Simulation summary

crystal & symmetry & system & theory & calculated band gap [eV] \\
\hline
ZrRuNiIn & F-43m & (110) face, 9.0 Å thick film & DFT (r2SCAN) & 0.00 \\
HfZrN2 & P-6m2 & - & DFT (PBEsol) & 0.00 \\
ordered W0.5Mo0.5S1.5Se0.5 & Pmn21 & - & DFT-LDA & 0.91 \\
Rh2Sn & Pnma & - & hybrid DFT (HSE06) & 0.00 \\